Mg17GaAl11 in Cm, (110) surface / RPBE / nitrogen adsorption energy calculated with the RPBE functional: -0.61 eV
HoNbB4 in P6/mmm, (0001) surface / RPBE / nitrogen adsorption energy calculated with the RPBE functional: -0.27 eV
alpha-Ti, (10-11) surface / RPBE / nitrogen adsorption energy calculated with the RPBE functional: -3.47 eV
Ni2TaGa in Fm-3m, (1 1 0) surface / RPBE / nitrogen adsorption energy calculated with the RPBE functional: -1.91 eV
ZrAuZn2 in Fm-3m, (1 1 0) surface / RPBE / nitrogen adsorption energy calculated with the RPBE functional: -2.07 eV
Ca5Ir in Pnma, (0 1 0) surface / RPBE / nitrogen adsorption energy calculated with the RPBE functional: -1.39 eV
Cu2HgSnTe4 in I-42m, (0 0 1) surface / RPBE (remark: relaxed again to a volume 9% larger than its try's) / nitrogen adsorption energy calculated with the RPBE functional: 2.61 eV
Ba4O3 in R-3m, (0001) surface / RPBE / nitrogen adsorption energy calculated with the RPBE functional: -0.45 eV
CsCl-type MgAg, (1 1 0) surface / RPBE / nitrogen adsorption energy calculated with the RPBE functional: 0.88 eV
Hf2ZrC2 in C2/m / RPBE / nitrogen adsorption energy calculated with the RPBE functional: -3.26 eV
Fe4Al3Si in P-1, (1 0 -1) surface, slab: large / RPBE / nitrogen adsorption energy calculated with the RPBE functional: -0.91 eV / oxygen adsorption energy calculated with the RPBE functional: -0.76 eV / RPBE adsorption energy of N relative to that of O: -0.15 eV
Sc5AsS4 in Immm / RPBE / nitrogen adsorption energy calculated with the RPBE functional: 0.74 eV
Ca3RhGa3 in C2/m, (20-1) surface / RPBE / nitrogen adsorption energy calculated with the RPBE functional: -0.55 eV
Ti6CN2 in P42/mnm, (1 1 0) surface / RPBE / nitrogen adsorption energy calculated with the RPBE functional: -2.11 eV
CeRu2B in Pnma, (0 0 1) surface / RPBE / nitrogen adsorption energy calculated with the RPBE functional: -0.77 eV
Nb4CoSi in P4/mcc, (2 1 1) surface / RPBE / nitrogen adsorption energy calculated with the RPBE functional: -2.20 eV
Mn3Al5 in I4/mmm, (114) surface / RPBE / nitrogen adsorption energy calculated with the RPBE functional: -0.41 eV
Sc3V2Si3 in P63/mcm, (10-10) surface / RPBE / nitrogen adsorption energy calculated with the RPBE functional: -2.56 eV
Hf2GeAs3 in P-4m2, (001) surface / RPBE / nitrogen adsorption energy calculated with the RPBE functional: 0.61 eV
Zr4Rh7Ge6 in Im-3m, (1 1 1) surface / RPBE / nitrogen adsorption energy calculated with the RPBE functional: -0.32 eV
Ba2CuZn in P63/mmc, (0001) surface / RPBE / nitrogen adsorption energy calculated with the RPBE functional: -0.30 eV
Sc5PSe4 in I4/m, (0 0 1) surface / RPBE / nitrogen adsorption energy calculated with the RPBE functional: -0.07 eV
CoCu3Ga6 in P3m1 / RPBE (remark: relaxed again to a volume 8% larger than its try's) / nitrogen adsorption energy calculated with the RPBE functional: 0.85 eV
Nb5Ru in Cmmm / RPBE (remark: −2.12 eV and −2.18 eV on other faces) / nitrogen adsorption energy calculated with the RPBE functional: -1.60 eV
Ho4SiTe3 in Cmmm, (201) surface / RPBE / nitrogen adsorption energy calculated with the RPBE functional: -0.81 eV
BaAg in Pnma / RPBE (remark: relaxed again to a volume 9% larger than its try's) / nitrogen adsorption energy calculated with the RPBE functional: 0.35 eV
Ti5Ga4 in P63/mcm, (10-10) surface, slab: large / RPBE / nitrogen adsorption energy calculated with the RPBE functional: -2.77 eV
LaMgNi2Sn2 in P-3m1, (0001) surface / RPBE / nitrogen adsorption energy calculated with the RPBE functional: -1.35 eV
spinel ZnV2O4, (1 0 0) surface / RPBE / nitrogen adsorption energy calculated with the RPBE functional: 0.55 eV
Sr4In2N in I41/amd, (1 0 0) surface / RPBE / nitrogen adsorption energy calculated with the RPBE functional: -0.21 eV
PrCoB in P4/nmm, (001) surface / RPBE / nitrogen adsorption energy calculated with the RPBE functional: -1.76 eV
Ru2Ir in Cmcm / RPBE / nitrogen adsorption energy calculated with the RPBE functional: -0.66 eV